First-principles data

compound  space group  method  average volume per atom [Å3/atom]
MnGe2  I4/mcm  DFT-PBEsol  14